{"formula": "TaSiAs", "sg": "P4/nmm", "case": "neutral As monovacancy (V_As), biaxially strained by +1% in the (001) plane, supercell of 24 atoms, pure-element chemical potentials", "xc": "PET-OMAD-S (machine-learned potential)", "formation energy [eV]": 2.41}
{"formula": "InGaPAs", "sg": "R3m", "case": "(11-20) surface, 6.2 Å film", "xc": "DFT-LDA", "remark": "doubtful: it includes the strain energy of another functional's geometry", "surface energy [J/m2]": 0.84}
{"formula": "MoSeTe", "sg": "P6̄m2", "case": "neutral Te self-interstitial (Teᵢ), pure-element reservoirs, 24-atom supercell", "xc": "rev-vdW-DF2", "remark": "doubtful: it includes the strain energy of another functional's geometry", "formation energy [eV]": 5.07}
{"formula": "YGa₂(112̄0) slab", "sg": "P6/mmm", "case": "t_film = 10.6 Å", "xc": "GGA-PBE", "mean distance to the nearest neighbour [Å]": 2.730, "distance between the film's outermost nuclei [Å]": 9.079, "shortest distance between two atoms [Å]": 2.479}
{"formula": "chalcopyrite BeSnAs2", "sg": "I-42d", "case": "Ge substituting for Sn, 1 in 8", "xc": "GGA-PBEsol", "substitution energy [eV]": 0.15}
{"formula": "cubic diamond (C)", "case": "(111) facet, film thickness: 12.3 Å, termination: H", "xc": "GGA-PBEsol", "distance between the film's outermost nuclei other than H [Å]": 10.74, "shortest distance between two atoms other than H [Å]": 1.529}
{"formula": "TiNbCN", "sg": "P4/mmm", "xc": "GGA-PBEsol", "elastic constant C13 [GPa]": 124.4, "elastic constant C33 [GPa]": 675.9, "elastic constant C44 [GPa]": 168.7}
{"formula": "RuCoCu₂", "sg": "P3m1", "xc": "PET-OMat-S (machine-learned potential)", "formation energy [eV/atom]": 0.16}
{"formula": "Zn₃SeTe₂", "sg": "P3m1", "xc": "Stillinger-Weber (force field)", "remark": "without LO-TO splitting", "highest zone-center phonon frequency [cm-1]": 310}
{"formula": "BaHfCCl", "sg": "R3m", "case": "Sr replacing Ba (Sr_Ba), 14.3% Sr doping", "xc": "revPBE", "density of states within about 0.4 eV of the Fermi level [states/eV per atom]": 0.369}
{"formula": "RhPt(110) slab", "sg": "P4/mmm", "case": "t_film = 3.8 Å", "xc": "revPBE", "work function [eV]": 5.41}
{"formula": "Nb₂WMoSe₈", "sg": "Pmm2", "case": "Br replacing Se (Br_Se) (site 2 of 4), site fraction 1/16", "xc": "rev-vdW-DF2", "density of states within about 0.4 eV of the Fermi level [states/eV per atom]": 0.332}
{"formula": "InGa₂P₃", "sg": "Imm2", "xc": "GGA-PBE", "remark": "doubtful: it includes the strain energy of another functional's geometry", "formation energy [eV/atom]": -0.34}
{"formula": "delta′-Ti2N", "sg": "I41/amd", "case": "O substituting for N, 1 in 10", "xc": "GGA-PBEsol", "density of states within about 0.4 eV of the Fermi level [states/eV per atom]": 0.480}
{"formula": "Hf4TaC5", "sg": "I4/m", "xc": "r2SCAN meta-GGA", "density of states within about 0.4 eV of the Fermi level [states/eV per atom]": 0.162}
{"formula": "PtCuAl4", "sg": "I422", "case": "In substituting for Al, 25% In", "xc": "GGA-PBE", "density of states within about 0.4 eV of the Fermi level [states/eV per atom]": 0.378}
{"formula": "MgCd₂SeTe₂(010) slab", "sg": "Cm", "case": "t_film = 4.5 Å", "xc": "PET-OMAD-S (machine-learned potential)", "surface energy [J/m2]": 0.26}
{"formula": "PtPb₄(101) slab", "sg": "P4/nbm", "case": "t_film = 4.4 Å", "xc": "GGA-PBEsol", "density of states within about 0.2 eV of the Fermi level [states/eV per atom]": 0.531}
{"formula": "ZrTa4C5", "sg": "I4/m", "case": "Ge substituting for C (next to 4 Ta and 2 Zr), 1 in 15", "xc": "GGA-PBEsol", "density of states within about 0.4 eV of the Fermi level [states/eV per atom]": 0.319}
{"formula": "LiAg", "case": "(110) film, about 13 Å thick, with Ti for the outermost Li", "xc": "r2SCAN meta-GGA", "net magnetic moment [μB/atom]": 0.35}
{"formula": "GdGa₃O₆", "sg": "R3", "xc": "MACE-MPA-0+D3(BJ) (machine-learned potential)", "formation energy [eV/atom]": -2.43}
{"formula": "CoCu", "sg": "P3̄m1", "xc": "GGA-PBEsol", "bulk modulus [GPa]": 194}
{"formula": "ScAlN₂(112̄0) slab", "sg": "R3̄m", "case": "t_film = 9.1 Å", "xc": "GGA-PBEsol", "mean distance to the nearest neighbour [Å]": 1.992, "distance between the film's outermost nuclei [Å]": 7.665, "shortest distance between two atoms [Å]": 1.916}
{"formula": "SrCaTi₂O₆", "sg": "Cmcm", "case": "Fe replacing Ti (Fe_Ti), 25% Fe doping", "xc": "PBE+U", "remark": "doubtful", "computed widest gap near the Fermi level [eV]": 0.374}
{"formula": "Ti₂PtAu", "sg": "P4/mmm", "xc": "WC", "remark": "doubtful: it includes the strain energy of another functional's geometry", "formation energy [eV/atom]": -0.65}
{"formula": "Sr₂HfZrO₆(100) slab", "sg": "I4/m", "case": "t_film = 5.8 Å", "xc": "MACE-MPA-0+D3(BJ) (machine-learned potential)", "surface energy [J/m2]": 1.26}
{"formula": "GaAl2As3", "case": "(010) film, about 12 Å thick ({110} on the underlying cubic axes)", "xc": "revPBE", "electron affinity [eV]": 3.82}
{"formula": "Ga₅AlN₆(101̄0) slab", "sg": "P31m", "case": "t_film = 14.4 Å", "xc": "PBE0@PBE", "electron affinity [eV]": 3.26}
{"formula": "Al₃PN₂", "sg": "Cmc2₁", "xc": "PBE0@PBE", "computed band gap [eV]": 4.13}
{"formula": "gamma-InSe", "case": "two-dimensional structure, thickness of 2 layers", "xc": "HSE06@PBE", "ionization energy [eV]": 5.99}
{"formula": "4H-ZnS", "case": "Cl replacing S (Cl_S) (site 2 of 2), 6.25% Cl-doped, under +2.4% (0001) epitaxial strain", "experiment": "undoped ZnS (4H, P63mc): band gap = 3.85 eV", "xc": "DFT-LDA", "computed widest gap near the Fermi level [eV]": 1.559, "computed gap between filled and empty levels [eV]": 0.000}
{"formula": "HfTiO4", "sg": "P21212", "case": "neutral Hf vacancy, 24-atom cell", "xc": "GGA-PBEsol", "net spin moment of the cell [μB]": 4, "largest spin moment on one atom [μB]": 0.541}